Calculated properties

| crystal | symmetry | case | theory | remark | result |
|---|---|---|---|---|---|
| Bi$_3$InMo$_2$O$_{12}$ | C2/c | substitutional Sn impurity at the Bi site, 4e (0, 0.16, 0.25) | HSE06 hybrid DFT | - | (0/+) defect level above the top of the valence band 1.83 eV; (0/+) defect level below the bottom of the conduction band 2.12 eV; (−/0) defect level above the top of the valence band 1.90 eV; (−/0) defect level below the bottom of the conduction band 2.05 eV |
| YCuTe$_2$ | P3m1 | Te self-interstitial, at the chemical potential limit most favorable to the defect | r2SCAN+rVV10 with HSE06 band edges | further charges may be stable | defect formation enthalpy with the Fermi energy at midgap 2.56 eV |